DFT results

SrIr2 (space group Fd-3m) / r2SCAN / electric field gradient Vzz at Sr 0.00 ×10²¹ V/m²
Sc2V4Ge3C3 (space group C2/c) / r2SCAN / electric field gradient Vzz at Sc 0.87 ×10²¹ V/m² / asymmetry parameter of the electric field gradient at Sc 0.97 / Sc quadrupolar coupling constant CQ (absolute value) 4.62 MHz / highest nuclear quadrupole resonance frequency of scandium 0.891 MHz
Sr5Ge3F (space group I4/mcm) / r2SCAN / electric field gradient Vzz at F 0.68 ×10²¹ V/m² / asymmetry parameter of the electric field gradient at F 0.00
LaAgAl (space group C2/m) / r2SCAN / electric field gradient Vzz at La 5.85 ×10²¹ V/m² / asymmetry parameter of the electric field gradient at La 0.17 / La quadrupolar coupling constant CQ (absolute value) 29.1 MHz / highest nuclear quadrupole resonance frequency of lanthanum 6.22 MHz / electric field gradient Vzz at Ag 7.62 ×10²¹ V/m² / asymmetry parameter of the electric field gradient at Ag 0.52
RaSrTe2 (space group R-3m) / r²SCAN+rVV10 / electric field gradient Vzz at Te -0.23 ×10²¹ V/m² / asymmetry parameter of the electric field gradient at Te 0.00
ordered Ba0.5Sr0.5V2N4 (space group P-31m) / r2SCAN / electric field gradient Vzz at Ba -1.97 ×10²¹ V/m² / asymmetry parameter of the electric field gradient at Ba 0.00 / Ba quadrupolar coupling constant CQ (absolute value) 11.2 MHz / highest nuclear quadrupole resonance frequency of barium 5.61 MHz / electric field gradient Vzz at Sr -4.38 ×10²¹ V/m² / asymmetry parameter of the electric field gradient at Sr 0.00
La3RhGa (space group C2/m) / r2SCAN / electric field gradient Vzz at Rh -16.5 ×10²¹ V/m² / asymmetry parameter of the electric field gradient at Rh 0.08 / electric field gradient Vzz at Ga -2.96 ×10²¹ V/m² / asymmetry parameter of the electric field gradient at Ga 0.24 / Ga quadrupolar coupling constant CQ (absolute value) 12.2 MHz / highest nuclear quadrupole resonance frequency of gallium 6.17 MHz
Hf2CrAl3 (space group R-3m) / r2SCAN / electric field gradient Vzz at Hf 0.97 ×10²¹ V/m² / asymmetry parameter of the electric field gradient at Hf 0.00 / Hf quadrupolar coupling constant CQ (absolute value) 78.9 MHz / highest nuclear quadrupole resonance frequency of hafnium 16.9 MHz / electric field gradient Vzz at Cr 2.80 ×10²¹ V/m² / asymmetry parameter of the electric field gradient at Cr 0.00
Pd4AuIn3 (space group P4/mmm) / r2SCAN / electric field gradient Vzz at Pd -3.84 ×10²¹ V/m² / asymmetry parameter of the electric field gradient at Pd 0.46 / Pd quadrupolar coupling constant CQ (absolute value) 61.3 MHz / highest nuclear quadrupole resonance frequency of palladium 17.7 MHz
MnAl2Te4 (space group P-42m) / r²SCAN+rVV10 / electric field gradient Vzz at Mn -1.23 ×10²¹ V/m² / asymmetry parameter of the electric field gradient at Mn 0.00 / Mn quadrupolar coupling constant CQ (absolute value) 9.83 MHz / highest nuclear quadrupole resonance frequency of manganese 2.95 MHz / electric field gradient Vzz at Al -0.21 ×10²¹ V/m² / asymmetry parameter of the electric field gradient at Al 0.64
NpVI6 (space group P-31m) / r²SCAN+U+rVV10 / electric field gradient Vzz at V 0.57 ×10²¹ V/m² / asymmetry parameter of the electric field gradient at V 0.01 / V quadrupolar coupling constant CQ (absolute value) 0.721 MHz / highest nuclear quadrupole resonance frequency of vanadium 0.155 MHz / electric field gradient Vzz at I -23.2 ×10²¹ V/m² / asymmetry parameter of the electric field gradient at I 0.50
HfTi2Fe4As4 (space group Pm) / r2SCAN / electric field gradient Vzz at Hf -9.26 ×10²¹ V/m² / asymmetry parameter of the electric field gradient at Hf 0.81 / Hf quadrupolar coupling constant CQ (absolute value) 754 MHz / highest nuclear quadrupole resonance frequency of hafnium 150 MHz